{"compound": "gas-phase reaction Co(hfac)2 + H2O → Co(OH)(hfac) + Hhfac", "system": "hfac: hexafluoroacetylacetonato", "method": "r2SCAN-D4//PBE0-D3(BJ)", "remark": "not checked against measurements", "enthalpy of reaction at 298 K [kJ/mol]": 132.6}
{"compound": "Mg + Au system (two neutral atoms in free space)", "system": "unrestricted formalism, lowest electronic state obtained", "method": "scalar-relativistic CCSD(T)", "remark": "unlike r2SCAN's", "number of unpaired electrons (n_α − n_β) at r = 1.1 Å": 1}